DFT results

When In on Ga's site in beta-Ga2O3 (space group C2/m) (octahedral Ga site, neutral, 1e20 defects/cm³) is calculated with HSE06 (partly with r2SCAN force constants) + T-matrix and Boltzmann transport (remark: the same calculation in r2SCAN missed its lab check; the longest shear waves are probably too slow), the mode-averaged phonon-defect scattering rate at ν = 1 THz is 0.11 ns⁻¹.
We ran r2SCAN + T-matrix and Boltzmann transport on Be on In's site in bixbyite In2O3 (space group Ia-3) (C2-symmetric In site, charge -1, Be relaxed off the site, no free-carrier scattering, 1e20 defects/cm³) (remark: this method missed its lab check on dopants that give free carriers; the defect's scattering is probably a little low) and found that its mode-averaged phonon-defect scattering rate at ν = 0.5 THz is 0.053 ns⁻¹, its mode-averaged phonon-defect scattering rate at ν = 1 THz is 0.80 ns⁻¹, its mode-averaged phonon-defect scattering rate at ν = 1.5 THz is 4.1 ns⁻¹, its mode-averaged phonon-defect scattering rate at ν = 2 THz is 14 ns⁻¹, its mode-averaged phonon-defect scattering rate at ν = 3 THz is 64 ns⁻¹ and its mode-averaged phonon-defect scattering rate at ν = 4 THz is 96 ns⁻¹.
When Sc on a lattice site (Sc_{Si}) in silicon (Si) (charge -1, defect conc. 1E20 cm-3, w/o free-carrier scattering) is calculated with r2SCAN + T-matrix and Boltzmann transport (remark: this method missed its lab check on dopants that give free carriers; its structure depends on the supercell's size), the mode-averaged phonon-defect scattering rate at ν = 1 THz is 0.61 ns⁻¹, the mode-averaged phonon-defect scattering rate at ν = 1.5 THz is 4.2 ns⁻¹, the mode-averaged phonon-defect scattering rate at ν = 2 THz is 60 ns⁻¹, the mode-averaged phonon-defect scattering rate at ν = 3 THz is 140 ns⁻¹, the mode-averaged phonon-defect scattering rate at ν = 4 THz is 230 ns⁻¹ and the mode-averaged phonon-defect scattering rate at ν = 6 THz is 130 ns⁻¹.
We ran PBEsol (partly with r2SCAN force constants) + T-matrix and Boltzmann transport on a Se-on-C substitution (Se_{C}) in 4H-silicon carbide (4H, hexagonal carbon site, +2 charge state, defect density 1e20 cm⁻³, electron-phonon scattering neglected) (remark: the same calculation in r2SCAN missed its lab check on dopants that give free carriers; the defect's scattering is probably a little low) and found that its mode-averaged phonon-defect scattering rate at ν = 2 THz is 0.71 ns⁻¹, its mode-averaged phonon-defect scattering rate at ν = 3 THz is 5.9 ns⁻¹, its mode-averaged phonon-defect scattering rate at ν = 4 THz is 56 ns⁻¹, its mode-averaged phonon-defect scattering rate at ν = 6 THz is 160 ns⁻¹, its mode-averaged phonon-defect scattering rate at ν = 8 THz is 98 ns⁻¹ and its mode-averaged phonon-defect scattering rate at ν = 12 THz is 110 ns⁻¹.